Calculated properties

monoclinic As2Te3, chromium-for-arsenic substitution, at the 4i position with 6 Te nearest neighbours at 2.87 Å on average by r2SCAN+rVV10 with HSE06 band edges (remark: a further charge may be stable; this method missed its lab check) -> single stable charge state of the dopant 0.00 e
alpha-GeTe (R3m), Mn on Ge's site by r2SCAN+rVV10 with HSE06 band edges (remark: this method missed its lab check) -> single stable charge state of the dopant 0.00 e
ordered Ge0.25Si0.75 (P-4m2), carbon-for-silicon substitution, ordered alloy, 1c site with 4 Si nearest neighbors at an average distance of 2.36 Å by r2SCAN with HSE06 band edges (remark: this method missed its lab check) -> single stable charge state of the dopant 0.00 e
orthorhombic N5Ta3, antimony-for-tantalum substitution, 8f Wyckoff site, 6 N neighbours, mean distance 2.09 Å by DD-RSH-CAM -> single stable charge state of the dopant 0.00 e